Calculated properties

Calculations on CuSmLaBaO5 (Cmmm) with r²SCAN+U yield a shear modulus G of 63 GPa and a Young's modulus (Y) of 163 GPa. Calculations on rosiaite-type calcium metaantimonate with r²SCAN+rVV10 yield a shear modulus G of 59 GPa and a Young's modulus (Y) of 152 GPa. Calculations on L12 MnNi3 (Pm-3m) with r²SCAN yield a shear modulus G of 100 GPa and a Young's modulus (Y) of 254 GPa. Calculations on Al4CoFe3 (I4/mmm) with r²SCAN yield a shear modulus G of 88 GPa and a Young's modulus (Y) of 217 GPa. Calculations on BiSbSeBr (R-3m) with r²SCAN+rVV10 yield a shear modulus G of 13 GPa and a Young's modulus (Y) of 34 GPa. Calculations on HgCu3I3 (C2/m) with r²SCAN+rVV10 yield a shear modulus G of 7 GPa and a Young's modulus (Y) of 17 GPa. Calculations on Mg3Ir2In2 (R-3m) with r²SCAN yield a shear modulus G of 28 GPa and a Young's modulus (Y) of 77 GPa. With r²SCAN+rVV10, we obtain for NbCoO4 (C2/m) a shear modulus G of 80 GPa and a Young's modulus (Y) of 212 GPa.